{"formula": "amorphous SiO2 with 4.1 × 10¹⁴ F atoms/cm²", "case": "etch step (*O)SiF3 + CHF3(g) → *OCHF2 + SiF4(g) (CHF3 breaking the last Si-O back bond; once the site has reacted with 1 HF), surface Si with pre-reaction bonds to F of 1.56, 1.57 and 1.57 Å and to O of 1.61 Å, of which the 1.61 Å one breaks, lateral cell area 1.45 nm²", "xc": "transition-state theory on HSE06-D3(BJ)//r2SCAN+rVV10 with a CCSD(T) cluster correction", "remark": "r2SCAN+rVV10 missed its lab check on barriers; one patch of a glass that a learned potential made; one site of one small amorphous model; the surface is metastable, as it has a lower form", "log10 of the reaction rate per free site in s⁻¹ from the gas phase at 1 Torr and 25 °C": -43.1, "log10 of the reaction rate per free site in s⁻¹ from the gas phase at 1 Torr and 250 °C": -24.3, "log10 of the reaction rate per free site in s⁻¹ from the gas phase at 1 Torr and 600 °C": -14.1, "common logarithm of the rate coefficient in s⁻¹ for crossing the barrier from the adsorbed state at 25 °C": -33.7}
{"formula": "otherwise H-covered Si(001)-2×1", "case": "reaction GeH4(g) → GeH3* + H* (dissociative adsorption) at the two atoms of one dimer (bare Si and bare Si), 2.36 nm² cell", "xc": "transition-state theory on r2SCAN+rVV10", "remark": "this method missed its lab check on barriers", "log10 of the reaction rate per free site in s⁻¹ from the gas at 1 Torr and 400 °C": 2.5, "log10 of the reaction rate per free site in s⁻¹ from the gas at 1 Torr and 600 °C": 2.7, "log10 of the reaction rate per free site in s⁻¹ from the gas at 1 Torr and 800 °C": 2.8, "log10 of the reaction rate per free site in s⁻¹ from the gas at 1 Torr and 1000 °C": 2.9, "log10 of the rate coefficient in s⁻¹ for crossing the barrier out of the adsorbed state at 400 °C": 9.9, "log10 of the rate coefficient in s⁻¹ for crossing the barrier out of the adsorbed state at 600 °C": 10.4}